amorphous Hf2Si2O5N2, reaction Si-N + HBr → Si-Br + H-N of one molecule with one Si-N bond, at one 1.75 Å bond picked for a low transition state and as typical, with the attacked Si bonded to 2 O and 2 N, and the leaving N to 3 Si at angles of 110° and 120° to the bond; PBE0-D3(BJ) on r2SCAN+rVV10 geometries (remark: a learned potential made the glass; the attacked bond doesn't fully break); computed E_g (supercell, Γ, product state) 4.93 eV
GeSe2 glass, reaction Se-Se + H2 → Se-H + H-Se of one molecule with one Se-Se bond, at one 2.41 Å bond picked for a low transition state, with the attacked Se bonded to 1 Ge and 1 Se, and the leaving Se to 1 Se and 1 Ge at an angle of 96° to the bond; PBE0-D3(BJ) on r2SCAN+rVV10 geometries (remark: a learned potential made the glass); computed band gap E_g at Γ of the pristine host (no molecule present) 2.39 eV; computed HOMO–LUMO gap of the reactant-complex cell at Γ 2.39 eV; computed transition-state band gap at Γ 1.94 eV; computed E_g (supercell, Γ, product state) 2.54 eV
amorphous Si2N2O, reaction Si-N + CH3OH → Si-OCH3 + H-N of one molecule with one Si-N bond, at one 1.73 Å bond picked for a low transition state, with the attacked Si bonded to 1 O and 3 N, and the leaving N to 3 Si at angles of 93° and 156° to the bond; r2SCAN+rVV10 (remark: a learned potential made the glass); computed band gap E_g at Γ of the pristine host (no molecule present) 3.21 eV; computed HOMO–LUMO gap of the reactant-complex cell at Γ 3.31 eV
HfSiO4 glass, reaction Hf-O + HBr → Hf-Br + H-O of one molecule with one Hf-O bond, attack at the Hf of one HfO6 unit, 1.95 Å bond picked for low final-state energy, leaving O shared by 2 Hf with a bridging angle of 107°; PBE0-D3(BJ) on r2SCAN+rVV10 geometries (remark: a learned potential made the glass; the molecule splits at another bond first; the attacked bond doesn't fully break); computed E_g (supercell, Γ, product state) 5.90 eV
Na2Si2O5 glass, reaction Si-O + HF → Si-F + H-O of one molecule with one Si-O bond, attack at the Si of one SiO4 unit, 1.67 Å bond taken as typical, leaving O shared by 2 Si with a bridging angle of 128°; PBE0-D3(BJ) on r2SCAN+rVV10 geometries (remark: a learned potential made the glass); computed band gap E_g at Γ of the pristine host (no molecule present) 5.85 eV; computed HOMO–LUMO gap of the reactant-complex cell at Γ 6.00 eV; computed E_g (supercell, Γ, product state) 5.95 eV
amorphous hydrogenated silicon with 10 at.% hydrogen content (simulated as H12Si108), reaction Si-Si + HCl → Si-Cl + H-Si of one molecule with one Si-Si bond, one 2.29 Å Si–Si′ bond selected for low TS energy, attacked Si with 4 Si nearest neighbors, leaving Si′ with 4, ∠Si–Si′–Si = 62°, 111°, 138° from this bond; PBE0-D3(BJ) on r2SCAN+rVV10 geometries (remark: a learned potential made the glass; the attacked bond doesn't fully break); computed transition-state band gap at Γ 2.21 eV; computed E_g (supercell, Γ, product state) 2.17 eV
La2O3 glass, reaction La-O + CH3OH → La-OCH3 + H-O of one molecule with one La-O bond, one site picked for a low TS, d(La–O) = 2.37 Å, CN(attacked La) = 5 O, CN(leaving O) = 4 La, ∠La–O–La = 103°, 112°, 139° to the bond; PBE0-D3(BJ) on r2SCAN+rVV10 geometries (remark: a learned potential made the glass; the molecule falls apart with no barrier; the attacked bond doesn't fully break); computed E_g (supercell, Γ, product state) 5.57 eV
WO3 glass, reaction W-O + HBr → W-Br + H-O of one molecule with one W-O bond, for one 2.02 Å W–O bond chosen for its low-energy transition state, attacked W coordinated by 5 O, leaving O by 2 W, W–O–W angle 145°; PBE0-D3(BJ) on r2SCAN+rVV10 geometries (remark: a learned potential made the glass; its cells are open ones, with large voids); computed band gap E_g at Γ of the pristine host (no molecule present) 4.34 eV
non-crystalline SiO2 of normal mass density from a bond-switching simulation, reaction Si-O + HBr → Si-Br + H-O of one molecule with one Si-O bond, attack at the Si of one SiO4 unit, 1.6 Å bond taken as typical, leaving O shared by 2 Si with a bridging angle of 147°; PBE0-D3(BJ) on r2SCAN+rVV10 geometries (remark: the glass is a bond-switching model); computed band gap E_g at Γ of the pristine host (no molecule present) 8.31 eV; computed HOMO–LUMO gap of the reactant-complex cell at Γ 6.89 eV
CH2-bridged OSG (SiCOH) with CH2 at 25% of the bridging sites (modeled as Si32C16O48H32), reaction Si-O + CH3OH → Si-OCH3 + H-O of one molecule with one Si-O bond, a single typical 1.62 Å bond between the attacked Si (bound to 3 O, 1 C) and the leaving O (bound to 2 Si, bond angle 143°); r2SCAN+rVV10 (remark: the glass is a bond-switching model; a higher saddle may lie on the way); computed transition-state band gap at Γ 5.27 eV
SrTiO3 glass, reaction Ti-O + NH3 → Ti-NH2 + H-O of one molecule with one Ti-O bond, at one 1.98 Å bond picked for a low transition state and for a low product, with the attacked Ti bonded to 5 O, and the leaving O to 3 Ti and 1 Sr at angles of 96°, 107° and 156° to the bond; PBE0-D3(BJ) on r2SCAN+rVV10 geometries (remark: a learned potential made the glass); computed band gap E_g at Γ of the pristine host (no molecule present) 5.65 eV; computed HOMO–LUMO gap of the reactant-complex cell at Γ 5.49 eV
Ta3N5 glass, reaction Ta-N + HCl → Ta-Cl + H-N of one molecule with one Ta-N bond, at one 1.94 Å bond selected for low product energy, attacked Ta coordinated by 5 N, leaving N by 3 Ta, Ta–N–Ta angles of 100° and 102° to the breaking bond; PBE0-D3(BJ) on r2SCAN+rVV10 geometries (remark: a learned potential made the glass); computed band gap E_g at Γ of the pristine host (no molecule present) 3.08 eV
amorphous SiOCN (hydrogen content 11 at.%, cell composition Si40O40N18C10H14), reaction Si-N + CH3OH → Si-OCH3 + H-N of one molecule with one Si-N bond, single representative site, bond length 1.78 Å, nearest neighbors 1 O, 2 N and 1 C for the attacked Si and 3 Si for the leaving N, Si–N–Si angles of 109° and 126° with the breaking bond; PBE0-D3(BJ) on r2SCAN+rVV10 geometries (remark: the glass is a bond-switching model); computed band gap E_g at Γ of the pristine host (no molecule present) 6.04 eV; computed HOMO–LUMO gap of the reactant-complex cell at Γ 6.08 eV
BPSG (Si28B6P4O75 model, Si:B:P = 14:3:2), reaction P-O + HCl → P-Cl + H-O of one molecule with one P-O bond, at one 1.56 Å bond between the attacked P (bonded to 4 O) and the leaving O (bonded to 1 P and 1 Si, bond angle 134°), selected for its low transition state; PBE0-D3(BJ) on r2SCAN+rVV10 geometries (remark: the glass is a bond-switching model); computed band gap E_g at Γ of the pristine host (no molecule present) 7.73 eV; computed HOMO–LUMO gap of the reactant-complex cell at Γ 7.14 eV; computed E_g (supercell, Γ, product state) 7.68 eV
As2Se3 glass, reaction As-As + HCl → As-Cl + H-As of one molecule with one As-As bond, bond length 2.48 Å at one typical site, As under attack bonded to 2 Se and 1 As, leaving As to 2 Se and 1 As, inclined 97° and 102° to the bond; PBE0-D3(BJ) on r2SCAN+rVV10 geometries (remark: a learned potential made the glass; the attacked bond doesn't fully break); computed transition-state band gap at Γ 2.25 eV; computed E_g (supercell, Γ, product state) 2.52 eV
Zn2SiO4 glass, reaction Zn-O + HCl → Zn-Cl + H-O of one molecule with one Zn-O bond, for one 2 Å bond chosen as representative, with 5 O around the Zn under attack and 4 Zn around the leaving O, at 87°, 119° and 126° to the bond; PBE0-D3(BJ) on r2SCAN+rVV10 geometries (remark: a learned potential made the glass); computed band gap E_g at Γ of the pristine host (no molecule present) 4.85 eV
hydrogenated amorphous silicon carbide (SiC:H) with 42% H (modelled as Si40C44H60), reaction Si-C + HCl → Si-Cl + H-C of one molecule with one Si-C bond, at one 1.88 Å bond picked as typical, with the attacked Si bonded to 4 C, and the leaving C to 2 H and 2 Si at angles of 107°, 108° and 111° to the bond; PBE0-D3(BJ) on r2SCAN+rVV10 geometries (remark: the glass is a bond-switching model); computed band gap E_g at Γ of the pristine host (no molecule present) 4.32 eV; computed HOMO–LUMO gap of the reactant-complex cell at Γ 4.31 eV; computed transition-state band gap at Γ 3.28 eV; computed E_g (supercell, Γ, product state) 4.36 eV
TiSi2O6 glass, reaction Si-O + H2O → Si-OH + H-O of one molecule with one Si-O bond, single representative site, bond length 1.61 Å, bond angle 139° at the leaving O, nearest neighbors 4 O for the attacked Si and 1 Si and 1 Ti for the leaving O; PBE0-D3(BJ) on r2SCAN+rVV10 geometries (remark: a learned potential made the glass; the attacked bond doesn't fully break; a higher saddle may lie on the way); computed transition-state band gap at Γ 5.46 eV